First-principles data

formula & symmetry & case & method & remark & result \\
\hline
Fm-3m Co2FeAl(111) on F-43m BAs(111)A, fit 3 & - & - & r²SCAN+rVV10 & this method failed a lab check: work of separation & separation work 3.82 J m-2 \\
hexagonal TaB₂(101̄1) grown on monoclinic InNbO₄(110) & - & - & r²SCAN+rVV10 & - & minimum atom–atom distance between film and substrate 1.46 angstrom; interface dipole 0.380 eV \\
orthorhombic NaMgF₃(001) grown on cubic CaF₂(110) & - & - & r²SCAN+rVV10 & - & separation work 0.773 J m-2; minimum atom–atom distance between film and substrate 2.25 angstrom; interface dipole 0.210 eV \\
monoclinic MoO₂(010) grown on hexagonal MoTe₂(0001) & - & - & r²SCAN+rVV10 & this method failed a lab check: work of separation & separation work 0.286 J m-2 \\
cubic TbHg(100) grown on trigonal Er₂O₂Se(011̄1) & - & - & r²SCAN+rVV10 & this method failed a lab check: work of separation & separation work 1.68 J m-2 \\
HfSe2 on WTe2 & - & - & HSE06 with r²SCAN's spin-orbit shift & unreliable, as it has next to no gap & calculated energy gap of WTe₂ 1.14 eV; calculated energy gap of HfSe₂ 1.13 eV \\
CoNi & Pbcm & (021) surface & r2SCAN & - & surface energy per unit area 2.45 J m-2 \\
cubic SrF₂(111) grown on rhombohedral RbDyO₂(0001) & - & - & r²SCAN+rVV10 & - & separation work 0.154 J m-2; minimum atom–atom distance between film and substrate 3.06 angstrom; interface dipole 0.215 eV \\
P63mc ZnO(11-20) on Fm-3m CaF2(110), fit 3 & - & - & r²SCAN+rVV10 with HSE06 band edges & - & valence band step from CaF₂ to ZnO 2.73 eV; conduction band step from CaF₂ to ZnO -4.24 eV \\
cubic ThO₂(111) grown on trigonal La₂O₃(0001), fit 3 & - & - & r²SCAN+rVV10 & - & separation work 0.982 J m-2; minimum atom–atom distance between film and substrate 2.36 angstrom; interface dipole 0.182 eV \\
BeP₂Zn₂ & P4₂/nmc & - & r2SCAN & - & in-plane strain for the best match to the Si(001) substrate without symmetry breaking 1.2 %; smallest commensurate supercell area on Si(001) with at most 2% strain 15 Å²; lattice mismatch strain with Si(001) for the best simple match that retains symmetry 1.2 %; ε_misfit on Si(001) (best simple lattice match) 1.2 % \\
cubic CdS(100)/orthorhombic PtGeSe(010) & - & - & r²SCAN+rVV10 with HSE06 band edges & - & valence band step from PtGeSe to CdS -0.923 eV; conduction band step from PtGeSe to CdS 0.289 eV \\